Simulation summary

With r2SCAN+rVV10, we obtain for Np-237 Mossbauer data on trigonal PbHgNpCl6 (No. 163) an isomer shift against NpAl2 (Np) of -3 mm/s.
Calculations on orthorhombic YFe4Si2 (No. 58) with DFT (r2SCAN) yield a mean Bader basin volume (Y) of 14.2 Å³, a mean Bader basin volume (Fe) of 12.9 Å³ and a mean Bader basin volume (Si) of 17.0 Å³.
With r2SCAN+rVV10, we obtain for monoclinic GdTbCl6 (No. 5) (remark: 4f levels left out) an energy above hull of 58 meV/atom, a density of 3.60 g/cm³ and a net moment without the 4f moments of Tb of 7 μB per formula unit.
Calculations on tetragonal La2Cu (No. 139) with DFT (r2SCAN) yield an electrons per atom (filled shells, La 5d) of 2.3, a band centre from the Fermi level (filled shells, La 5d) of -1.34 eV, an electrons per atom (filled shells, La 4f) of 0.1, a band centre from the Fermi level (filled shells, La 4f) of -1.06 eV, an electrons per atom (filled shells, Cu 3d) of 9.7 and a band centre from the Fermi level (filled shells, Cu 3d) of -3.00 eV.